First-principles data

Task: estimate the r2SCAN result for SrCaSnPbTe4 in P2/m.
Answer: energy of mixing from SrCaSn2Te4 and SrCaPb2Te4 in the P2/m structure -2.407 meV/atom